DFT results

HgMg3S2Se2 in Cmm2
functional: AM05
Debye temperature (elastic): 217.0 K

hexagonal NbMo2N3 in P6_3/mmc, no. 194
functional: PET-MAD-S 1.6 (machine-learned potential)
Debye temperature (elastic): 690.8 K

tetragonal YScInN3 in I4mm, no. 107
functional: GGA-PBEsol
Debye temperature (elastic): 592.6 K

ScTaO4 in I-4m2
functional: GGA-PBEsol
Debye temperature (elastic): 428.0 K

hcp Pd
functional: SevenNet-0 (machine-learned potential)
Debye temperature (elastic): 263.7 K
lab value: Pd (fcc, Fm-3m): Debye temperature 275 K (calorimetric, approximate)

Cu in Fm-3m
functional: GGA-PBE
Debye temperature (elastic): 346.7 K
lab value: Debye temperature 343 K (low-temperature value)

Ga2B3N4P in Imm2
functional: PET-OMat-S+D3(BJ) (machine-learned potential)
Debye temperature (elastic): 916.6 K

rhombohedral K3SI in R3, no. 146
functional: PBE+D3(BJ)
Debye temperature (elastic): 150.9 K

beta-Co
functional: DFT-LDA
Debye temperature (elastic): 558.2 K
lab value: Debye temperature 410 K (cubic)

monoclinic PbMnTe2 in C2/m, no. 12
functional: MACE-MPA-0 (machine-learned potential)
Debye temperature (elastic): 174.0 K

WC-type TaC
functional: GGA-PBEsol
Debye temperature (elastic): 475.6 K
lab value: TaC (NaCl type, Fm-3m): Debye temperature 572 K (from elastic constants)

orthorhombic Ca2ScNbO6 in Pmm2, no. 25
functional: GGA-PBEsol
Debye temperature (elastic): 477.2 K

tetragonal SrAsNO2 in P4/mmm, no. 123
functional: MACE-MPA-0 (machine-learned potential)
Debye temperature (elastic): 608.5 K

FeRu in Pm-3m
functional: PET-OMat-S (machine-learned potential)
Debye temperature (elastic): 426.0 K

monoclinic ScGa2AlO6 in Cm, no. 8
functional: DFT-LDA
Debye temperature (elastic): 595.4 K

trigonal KTlI2 in P-3m1, no. 164
functional: GGA-PBEsol
Debye temperature (elastic): 104.3 K

rhombohedral Ag3Zn in R-3m, no. 166
functional: GGA-PBEsol
Debye temperature (elastic): 246.4 K

tetragonal TaSF2 in P4/mmm, no. 123
functional: GGA-PBEsol
Debye temperature (elastic): 370.1 K

NbRuSi in F-43m
functional: GGA-PBEsol
Debye temperature (elastic): 359.8 K

cubic K2TaSbO6 in Fm-3m, no. 225
functional: GGA-PBE
Debye temperature (elastic): 615.8 K

BeHgZn2S4 in P3m1
functional: GGA-PBE
Debye temperature (elastic): 300.0 K

InGaNAs in Pm
functional: MACE-MPA-0 (machine-learned potential)
Debye temperature (elastic): 271.0 K

Cu2ScAlO4 in C2/m
functional: GGA-PBE
Debye temperature (elastic): 515.7 K

Al8P7As in Cm
functional: GFN1-xTB (tight binding)
Debye temperature (elastic): 380.9 K

wurtzite AlP in P63mc
functional: PBE+D3(BJ)
Debye temperature (elastic): 541.4 K
lab value: AlP (F-43m): Debye temperature 687 K (300 K)

YAlN2 in C2/m
functional: GGA-PBEsol
Debye temperature (elastic): 515.7 K

monoclinic In6AlN2As5 in Cm, no. 8
functional: PET-OMat-S (machine-learned potential)
Debye temperature (elastic): 267.6 K

rhombohedral GaAlS3 in R-3, no. 148
functional: GGA-PBEsol
Debye temperature (elastic): 428.0 K

wurtzite GaP in P6_3mc, no. 186
functional: GGA-PBE
Debye temperature (elastic): 424.0 K
lab value: GaP (zincblende, F-43m): Debye temperature 450 K

tetragonal In2MoO6 in P4_2/mnm, no. 136
functional: GGA-PBE
Debye temperature (elastic): 471.0 K

cubic NbWMo2 in Fm-3m, no. 225
functional: GGA-PBE
Debye temperature (elastic): 400.6 K

orthorhombic HInO2 in Pmn2_1, no. 31
functional: GGA-PBE
Debye temperature (elastic): 483.3 K